Simulation summary

Calculations on an O vacancy with added H near the interface of Al2O3 on As-terminated GaAs(001) (1.8 Å into the amorphous Al2O3 from interface 1, the upper As-terminated (001) face of GaAs against Al2O3) with DFT-HSE06 (remark: one site in one model; shallow levels aren't counted) yield a lowest-energy charge state with the Fermi level at the GaAs valence band edge of 1 e and a stable charge state for the Fermi level at the GaAs conduction band minimum of -1 e.
With TASK, we obtain for Ga on As's site near the interface of HfO2 on GaAs(110) (3.1 Å into the GaAs from interface 1, the upper (110) face of GaAs against HfO2, at a site bonded to 4 Ga) (remark: one site in one model; shallow levels aren't counted) a lowest-energy charge state with the Fermi level at the GaAs valence band edge of 0.00 e and a stable charge state for the Fermi level at the GaAs conduction band minimum of -2 e.
With HISS, we obtain for an interface-adjacent H interstitial at the coherent Al$_{0.25}$Ga$_{0.75}$As/GaAs(001) heterointerface (0.1 Å inside GaAs from interface 1, neighbours 1 As + 1 Ga (charge +1) and 1 Ga (charge -1)) (remark: one site in one model; shallow levels aren't counted) a lowest-energy charge state with the Fermi level at the GaAs valence band edge of 1 e and a stable charge state for the Fermi level at the GaAs conduction band minimum of -1 e.